PBEsol run on Ba2 Co1 Cu2 O2 S2 [No. 139], 12 GPa finished: magnetic moment = 0.2 μ_B/atom
HSE06 run on Mn1 Pd5 [No. 65] finished: magnetic moment = 1.0 μ_B/atom